Simulation summary

At the r²SCAN+U level, Tutton salt Rb$_{2}$Co(SO$_{4}$)$_{2}$·6H$_{2}$O shows a m*$_{h}$,∥c of 34 m₀.

According to r²SCAN+rVV10, hexagonal AgRbBrF [#187] has an in-plane (ab) hole effective mass of 3.5 m₀ and a m*$_{h}$,∥c of 0.63 m₀.

According to r²SCAN+rVV10, orthorhombic ZnHoKSe$_{3}$ [#63] has an effective hole mass parallel to a of 0.25 m₀, a hole effective mass along b of 2.5 m₀ and a m*$_{h}$,∥c of 2.7 m₀.

According to DFT (r2SCAN), tetragonal Ga$_{2}$AuLiSe$_{4}$ [#82] has an in-plane (ab) hole effective mass of 1.2 m₀ and a m*$_{h}$,∥c of 1.3 m₀.

At the DFT (r2SCAN) level, Bi4CoS7 [C2/m] shows a hole effective mass at 6 degrees from the crystallographic a direction of 0.51 m₀, a hole effective mass along b of 1.5 m₀ and a m$_{h}$ at 6° to the (001) plane normal of 2.0 m₀.

At the r²SCAN+rVV10 level, monoclinic CaRbGeBr$_{5}$ [#15] shows a m$_{h}$ at 13° to the (100) plane normal of 0.54 m₀, a hole mass 13° off the c-axis of 3.8 m₀ and a hole effective mass along b of 9.0 m₀.

At the r²SCAN+rVV10 level, tetragonal GaSr$_{2}$O$_{3}$Br [#129] shows an in-plane (ab) hole effective mass of 1.1 m₀.

According to r²SCAN+rVV10, monoclinic Tl$_{2}$K$_{6}$Sb$_{3}$ [#15] has a m$_{h}$ at 16° to the (100) plane normal of 0.56 m₀, a hole mass 16° off the c-axis of 3.7 m₀ and a hole effective mass along b of 4.9 m₀.